First-principles data

Al_B–Be_B in hexagonal BN (at the measured lattice, charge +1, spin 1, about C1 symmetry, nucleus: N with 2 B at 1.44 to 1.45 Å and 1 Be at 1.58 Å, 2.73 Å from the atom with the most spin) was studied in DFT-HSE06, where its p-projected spin magnetization within the atom's PAW sphere equals 0.296 electrons. Within rev-vdW-DF2//r²SCAN+rVV10, the reaction O-H* + O-Fe(iPr-amd)* → (O)2Fe* + HiPr-amd (later ligand exchange; following O-H* + Fe(iPr-amd)2 → O-Fe(iPr-amd)* + HiPr-amd; the grafted Fe is bonded to one O of the surface; iPr-amd = N,N'-diisopropylacetamidinato) on amorphous SiO2 surface with an OH density of 4.1 nm⁻² (in-plane supercell area 1.45 nm²) (remark: r2SCAN+rVV10 missed its lab check on barriers; a lower path may exist; may be largely strain; one patch of a glass that a learned potential made) is found to have a barrier height of 0.28 eV, an Ea,rev (from adsorbed products) of 1.04 eV and a max(Ej − Ei) over all states i and later states j of the reaction path, including the desorbed state of 2.12 eV. Within r²SCAN molecular dynamics, one impact of a neutral 25 eV Ar atom on H-passivated Si(111) (one H per top Si) after 5.2 per nm² of H-to-Cl exchange (normal incidence, b(Cl) = 1.16 Å and b(Si) = 1.16 Å, with Cl 2.0 Å above and Si 0.1 Å below the top, Ts = 0 K) (remark: not checked against measurements; one trajectory, not a mean) is found to have a KE of reflected Ar of 2.02 eV, a retained energy fraction of reflected Ar of 8.1 %, a kinetic energy of the Cl ejected from the front of 1.22 eV, an exit angle of the Cl ejected from the front (from the normal) of 25 degrees, an outgoing angle of the reflected argon atom with respect to the surface normal of 27 deg and a deflection angle of the reflected Ar from its incoming direction of 153 deg. Within RPBE//r²SCAN+rVV10, the ligand transfer F* + CCl4 → Cl* + CFCl3, which hands Cl to a top In atom (originally bonded to 6 F) on (01-12) facet of InF3 (1.17 nm² slab cell) (remark: not checked against measurements) is found to have a binding energy of the reactant on the surface before reaction (negative if bound) of 0.32 eV, a net reaction energy including product desorption, relative to the separated reactants of -0.43 eV and a reaction energy before product desorption, relative to the separated reactants of 0.33 eV. Within DFT-r2SCAN, interstitial S in NbAl3 in I4/mmm (most stable site, S next to 3 Al and 2 Nb) is found to have a smallest ħω of the three localized S modes in a rigid host lattice of 38 meV, a second-lowest of the three local vibrational mode energies of S (host atoms fixed) of 59 meV and a vibrational quantum hν of S in a rigid host (stiffest of three modes) of 62 meV. the homogeneous gas reaction in which TaH2I3 and AlH3 swap ligands to yield TaH3I2 and AlH2I was studied in transition-state theory with Eckart tunneling on PW6B95-D3(BJ)//ωB97X-D3(BJ) (remark: not checked against measurements; in ωB97M-V at 300 °C it's limited by collisions, so only an upper bound; overstated, as the saddle lies below the reactants; the pair may be trapped as a complex), where its log10 rate constant (cm3 molecule-1 s-1, 100 °C, high-P limit) equals -9.6, its log10 rate constant (cm3 molecule-1 s-1, 200 °C, high-P limit) equals -9.4, its log10 rate constant (cm3 molecule-1 s-1, 300 °C, high-P limit) equals -9.4 and its log10 rate constant (cm3 molecule-1 s-1, 400 °C, high-P limit) equals -9.3. P on Te's site next to a vacancy of Te in ZnTe in F-43m (charge +1, Cs symmetry) was studied in HSE06 at r²SCAN's lattice, where its ⟨d(P–Zn)⟩ (defect P, 4 neighbors, 64-site cell, 1 k-point) equals 2.319 angstrom. Within DFT-HSE06, the N_P defect in gallium aluminum phosphide Ga3AlP4 in P-43m (atomically ordered alloy) is found to have a sole stable charge state of 0.00 e.